First-principles data

tetragonal In₂AlN₃ (space group I4̄m2), +1.5% (001) biaxial strain
functional: PET-OMat-S (machine-learned potential)
strain energy: 3.333 meV per atom
avg. in-plane stress (+ = tension): 2.519 GPa

wurtzite ZnO, -1.2% (101̄0) biaxial strain
functional: DFT-LDA
strain energy: 1.956 meV per atom
avg. in-plane stress (+ = tension): -2.269 GPa

orthorhombic RbInSe (space group Cmcm), -1% strain applied along the [010] axis
functional: r2SCAN meta-GGA
strain energy: 0.480 meV per atom
uniaxial stress (tension positive): -0.459 GPa

wurtzite SiC, applied [11̄00]–[0001] shear of +3%
functional: DFT (PBEsol)
strain energy: 4.357 meV per atom
shear stress τ: 4.492 GPa

SnO (space group Pmn21), +2.25% shear strain between [100] and [010]
functional: DFT-LDA
strain energy: 0.201 meV per atom
shear stress τ: 0.157 GPa

layered hexagonal MgMoN₂, +2% strain applied along the [0001] axis
functional: TM
strain energy: 5.794 meV per atom
uniaxial stress (tension positive): 9.842 GPa

rock salt BaO (space group Fm3̄m), +1.2% (001) biaxial strain
functional: DFT-LDA
strain energy: 2.770 meV per atom
avg. in-plane stress (+ = tension): 1.915 GPa

L12 TiPd3 (space group Pm-3m), +3% uniaxial strain along [111], other dimensions held
functional: r2SCAN meta-GGA
strain energy: 13.50 meV per atom
uniaxial stress (tension positive): 9.374 GPa